Computed values

compound	space group	theory	remark	ω_max(Γ) [1/cm]
Y4Al3GaO12	P-1, no. 2	SevenNet-0 (machine-learned potential)	without LO-TO splitting	678